Simulation summary

1. Mg₂Ga₅ (#139): r²SCAN modulus of elasticity in shear 36 GPa, Young's modulus 91 GPa
2. Nd₅Ir₃ (#140): r²SCAN (remark: 4f levels left out) calculated band gap E_g 0.00 eV
3. La₂Al₇ (#164): r²SCAN cell volume per atom 21.2 Å³/atom
4. LaMnSi2 (Cmcm), interstitial N: r²SCAN binding energy E_b of one inserted N atom 0.21 eV, ΔV on adding one N atom 5.9 Å³, net spin moment change of the simulation cell after inserting one nitrogen atom 0.14 μB
5. NaIn₅Te₈ (#111): r²SCAN+rVV10 ΔH_f -0.49 eV atom⁻¹
6. Cu₂ZnIn₂S₅ (#8): r²SCAN ε_∞ (r2SCAN) 8.13
7. PuTa₂Ru₃ (#164): r²SCAN cell volume per atom 17.6 Å³/atom
8. K3V3O8 (P-3m1): r²SCAN+rVV10 ΔH_f -2.59 eV atom⁻¹
9. TbBiSe₃ (#62): r²SCAN+rVV10 cell volume per atom 26.2 Å³/atom
10. Cu₂GeTe₃(010) surface (#44): LDA surface formation energy 0.48 J/m^2
11. V₂Mo₂O₁₁ (#166): r²SCAN magnetic moment per atom 0.00 μB/atom
12. VCoP (Pnma), (210) surface: r²SCAN (remark: on (210), with the saddle 0.05 eV below the gas) dissociative adsorption barrier of gas-phase NH₃ (r2SCAN) 0.00 eV
13. antiperovskite Ti₃InC(111) surface (#221): r²SCAN workfunction 4.67 eV
14. Zn₂GeS₄ (#121): HSE06+D3 cell volume per atom 20.5 Å³/atom
15. Ho₂NiMnO₆ double perovskite: r²SCAN+U cell volume per atom 10.7 Å³/atom
16. Y₂W₂O₇ (#8): r²SCAN+rVV10 cell volume per atom 11.9 Å³/atom
17. TiNiP₂ (#62): r²SCAN cell volume per atom 13.2 Å³/atom
18. TiRh₁₈Zn₁₀B₈ (#127): r²SCAN bulk modulus B_0 218 GPa
19. ZrRhGe (#62): RPBE DFT-RPBE adsorption energy E_ads of H -0.66 eV
20. La₂Ni₄AgGe₃ (#115): r²SCAN density 7.99 g/cm³, E_hull (compound itself excluded from the hull) 36 meV/atom, cohesive energy (E_coh) 4.64 eV atom⁻¹, density of states at the Fermi level 0.69 per eV per atom
21. CeAu₂Al₂ (#129): r²SCAN density 9.57 g/cm³, E_hull (compound itself excluded from the hull) -45 meV/atom, cohesive energy (E_coh) 4.39 eV atom⁻¹, density of states at the Fermi level 0.55 per eV per atom
22. Cu₆ScO₈ (#225): r²SCAN calculated band gap E_g 0.00 eV
23. B₆P (#166): G0W0 from r²SCAN calculated fundamental band gap from G₀W₀ 3.36 eV; vs experimental value: band gap = 3.3 eV (boron carbide type, 300 K, indirect, E perpendicular to c, optical absorption)
24. barylite-1O (BaBe₂Si₂O₇): r²SCAN0 calculated min. direct gap 9.34 eV, density 4.07 g/cm³, E_hull (compound itself excluded from the hull) -40 meV/atom; vs experimental value: BaBe2Si2O7 (barylite, Pna21): density = 4.046 g/cm³